Calculations on substitutional Zn on the In site in a sheet of InGaSe2 (1-in-9 replacement) with HSE yield a calculated widest DOS gap near the Fermi level E_F of 1.281 eV, a calculated occupied-unoccupied gap of 0.466 eV and a largest atomic spin magnetic moment of 0.145 Bohr magnetons.
Calculations on a film, in (11-20) orientation, of MgZnSe2 (≈8-Å-thick layer, film plane {110} in the underlying cubic frame, outermost Se exchanged for Te) with PW91 yield an electron affinity χ of 3.53 eV.